{"formula": "Nb2B", "sg": "P-3m1", "case": "on the lattice of Nb2C", "xc": "PBE", "density of states within about 0.2 eV of the Fermi level [states/eV per atom]": 0.609, "mean Fermi velocity [10⁵ m/s]": 4.184}
{"formula": "rhombohedral NiW", "sg": "R-3m", "case": "on the lattice of NiFe", "xc": "PBEsol", "density of states within about 0.2 eV of the Fermi level [states/eV per atom]": 0.847, "mean Fermi velocity [10⁵ m/s]": 5.368, "largest spin moment on one atom [μB]": 0.000}